DFT results

[r2SCAN] Sc2N (R-3m): absorption cross section per unit volume of a small sphere in water from 400 to 700 nm = 27 μm²/μm³, absorption cross section per unit volume of a small sphere in water from 700 to 1350 nm = 7.9 μm²/μm³
[r2SCAN+rVV10] monoclinic CsLi2ICl2 (P21/m, #11): volume per atom = 30.0 Å3/atom
[r2SCAN+rVV10] monoclinic Y4BiSb2As (P2/m, #10): elastic modulus c11 = 122 GPa, elastic modulus c12 = 34.3 GPa, elastic modulus c13 = 47.9 GPa, elastic modulus c22 = 121 GPa, elastic modulus c23 = 48.1 GPa, elastic modulus c33 = 109 GPa
[r2SCAN] V4CrAl (P2/m): plasma frequency = 2.50 eV, rms band velocity at the Fermi level = 2.07 ×10⁵ m/s, ρλ = 17.3 ×10⁻¹⁶ Ω m², plasma frequency along the direction where it is lowest = 2.21 eV, ω_p,max = 2.77 eV, best-axis ρλ = 14.8 ×10⁻¹⁶ Ω m²